Si$_7$P (R$\bar{3}$m) (widely separated impurity pair) was studied in PW91, where its interaction energy of the pair (negative for attraction) equals 0.044 eV.

The point defect V$_\text{Mo}^{0}$ (site 1 of 2) in MoSi$_2$C$_3$ (P3m1) (48 atoms per supercell) was studied in GGA-PBE, where its mean outward shift of the defect site's first shell of neighbours equals 0.018 Å and its largest shift of a host atom equals 0.114 Å.